When Zr4CS [C2/m] is calculated with DFT-r2SCAN, the CIE L* is 75, the a* coordinate in CIELAB color space is -1, the yellowness (b*) is 7 and the chroma (C*ab) is 7.

When monoclinic Se5Y6 [C2/m] is calculated with r²SCAN+rVV10, the CIE L* is 80, the a* coordinate in CIELAB color space is 1, the yellowness (b*) is 21 and the chroma (C*ab) is 21.

We ran DFT-r2SCAN on Ti5NbIr6 [Immm] and found that its CIE L* is 81, its a* coordinate in CIELAB color space is -1, its yellowness (b*) is 1 and its chroma (C*ab) is 1.

We ran DFT-r2SCAN on tetragonal CPdRuY2 [P4/mmm] and found that its CIE L* is 71, its a* coordinate in CIELAB color space is 6, its yellowness (b*) is 4 and its chroma (C*ab) is 7.

When tetragonal As2MgNi4 [P42/mnm] is calculated with DFT-r2SCAN, the CIE L* is 75, the a* coordinate in CIELAB color space is 6, the yellowness (b*) is 4 and the chroma (C*ab) is 7.

When tetragonal Ag2AuCu [P4mm] is calculated with DFT-r2SCAN, the CIE L* is 89, the a* coordinate in CIELAB color space is 5, the yellowness (b*) is 18 and the chroma (C*ab) is 19.

We ran DFT-r2SCAN on trigonal AlGaPt4Y2 [P-3m1] and found that its CIE L* is 75, its a* coordinate in CIELAB color space is 5, its yellowness (b*) is 5 and its chroma (C*ab) is 7.

We ran DFT-r2SCAN on rhombohedral Cu2PtSn4 [R-3m] and found that its CIE L* is 85, its a* coordinate in CIELAB color space is -1, its yellowness (b*) is -3 and its chroma (C*ab) is 3.

When Pd2Ag2Bi [C2/m] is calculated with DFT-r2SCAN, the CIE L* is 80, the a* coordinate in CIELAB color space is -1, the yellowness (b*) is 6 and the chroma (C*ab) is 6.

When orthorhombic ScSi2Y3 [Immm] is calculated with DFT-r2SCAN, the CIE L* is 75, the a* coordinate in CIELAB color space is -1, the yellowness (b*) is 5 and the chroma (C*ab) is 6.

We ran r²SCAN+rVV10 on CaLa2HfAs4 [P2/m] and found that its CIE L* is 67, its a* coordinate in CIELAB color space is 0.00, its yellowness (b*) is 4 and its chroma (C*ab) is 4.

When tetragonal AsLaNRu [P4/nmm] is calculated with DFT-r2SCAN, the CIE L* is 66, the a* coordinate in CIELAB color space is -1, the yellowness (b*) is -2 and the chroma (C*ab) is 2.